{"compound": "H/Si(111) at a coverage of one H on every top-layer Si atom", "system": "etch step (*Si)3SiCl + H2O(g) → (*Si)2SiCl(OH) + *SiH (H2O breaking the Si-Si back bond), 1.15 nm² slab model", "method": "rev-vdW-DF2//r2SCAN+rVV10", "remark": "not checked against measurements", "binding energy of the reactant to the surface (negative if bound) [eV]": -0.15, "reaction energy ΔE_r (product relative to isolated reactants) [eV]": 0.12}